Simulation summary

a parallel-plate capacitor of wurtzite-type Al0.67Sc0.33N(0001) with both Mo(110) plates grounded (8 cation planes thick, ordered alloy with zigzag chains of the rarer cation, bcc Mo strained to fit the film, single domain, with In in place of all the outermost cations at its top interface, polarized away from the top interface, at the interface that the polarization points toward) was studied in r2SCAN+rVV10 (remark: not checked against measurements; an interface reacted), where its areal density of contacts from the film's Sc to the electrode's Mo equals 15.7 per nm², its shortest length of contacts from the film's Sc to the electrode's Mo equals 2.78 Å and its mean length of contacts from the film's Sc to the electrode's Mo equals 3.43 Å.